Compound; Symmetry; System; Functional; Remark; Result
SnSi5C6; R3; -0.75% uniaxial strain along [1-100]; PET-OMat-S (machine-learned potential); -; "energy relative to the unstrained structure 0.779 meV per atom; uniaxial normal stress (compression negative) -3.005 GPa"
Y₂Sc₃N₅; C2/m; +1.6% uniaxial strain along [100], other dimensions held; DFT-PBEsol; -; "energy relative to the unstrained structure 3.596 meV per atom; uniaxial normal stress (compression negative) 5.977 GPa"
ordered Cd₀.₂Zn₀.₈Se; I4̄m2; +0.8% uniaxial strain along [110]; PET-OMat-S (machine-learned potential); -; "energy relative to the unstrained structure 0.234 meV per atom; uniaxial normal stress (compression negative) 0.363 GPa"
hexagonal-diamond germanium; P6₃/mmc; +0.5% uniaxial strain along [11-20]; revPBE; -; "energy relative to the unstrained structure 0.160 meV per atom; uniaxial normal stress (compression negative) 0.436 GPa"
cubic perovskite barium zirconate; -; +1.2% uniaxial strain along [111]; PET-MAD-S 1.6 (machine-learned potential); -; "energy relative to the unstrained structure 1.413 meV per atom; uniaxial normal stress (compression negative) 2.552 GPa"
In2Ga3N5; R3m; +3% shear strain between [1-100] and [11-20]; DFT-r2SCAN; -; "energy relative to the unstrained structure 3.325 meV per atom; shear component of the stress tensor 2.697 GPa"
HfS3; P21/m; +1.5% biaxial strain in the (001) plane; PBE+D3(BJ); -; "energy relative to the unstrained structure 3.942 meV per atom; mean in-plane stress σ∥ (positive = tensile) 2.177 GPa"
hcp silver; P6₃/mmc; +0.5% uniaxial strain along [0001]; EAM (force field); -; "energy relative to the unstrained structure 0.187 meV per atom; uniaxial normal stress (compression negative) 0.699 GPa"
ordered Sn₀.₅Ge₀.₅; I4̄m2; +1% biaxial strain in the (110) plane, other dimensions held; PET-OMAD-S (machine-learned potential); -; "energy relative to the unstrained structure 1.964 meV per atom; mean in-plane stress σ∥ (positive = tensile) 1.338 GPa"
chalcopyrite copper indium diselenide; -; -3% uniaxial strain along [001], other dimensions held; DFT-r2SCAN; -; "energy relative to the unstrained structure 5.677 meV per atom; uniaxial normal stress (compression negative) -2.514 GPa"
Na3Sb; Pmm2; +0.8% uniaxial strain along [010]; DFT-PBEsol; -; "energy relative to the unstrained structure 0.160 meV per atom; uniaxial normal stress (compression negative) 0.296 GPa"
α-Ti; P63/mmc; +2.4% biaxial strain in the (0001) plane; MEAM (force field); -; "energy relative to the unstrained structure 11.04 meV per atom; mean in-plane stress σ∥ (positive = tensile) 3.985 GPa"
ZrMoN₂; P6̄m2; -0.5% uniaxial strain along [1-100]; PET-OMAD-S (machine-learned potential); -; "energy relative to the unstrained structure 0.257 meV per atom; uniaxial normal stress (compression negative) -1.508 GPa"
AlB2-type yttrium diboride; P6/mmm; +1.5% uniaxial strain along [1-100], other dimensions held; PET-OMAD-S (machine-learned potential); -; "energy relative to the unstrained structure 2.460 meV per atom; uniaxial normal stress (compression negative) 4.421 GPa"
LuPtSn; P-62m; +3% biaxial strain in the (0001) plane; DFT-PBE; doubtful; energy relative to the unstrained structure 11.49 meV per atom
ordered ZnS₀.₅Se₀.₅; P4̄m2; +3% biaxial strain in the (001) plane, other dimensions held; DFT-PBE; -; "energy relative to the unstrained structure 14.98 meV per atom; mean in-plane stress σ∥ (positive = tensile) 3.651 GPa"